DFT results

DFT-PBE run on WSSe, free-standing 2D crystal (remark: doubtful) finished: electron affinity = 3.79 eV
DFT-PBEsol run on NbSSe (P3m1), +2.4% isotropic strain within the (0001) plane (remark: doubtful) finished: density of states within about 0.4 eV of the Fermi level = 0.721 states/eV per atom
PBE0@PBE run on Y4AsO4Cl (P2/m), uniaxial [010] strain of +1%, laterally clamped finished: theoretical smallest direct gap = 2.746 eV
DFT-PBE run on ZrSeTe, free-standing 2D crystal, lattice fixed to that of MoSeTe finished: density of states within about 0.2 eV of the Fermi level = 1.032 states/eV per atom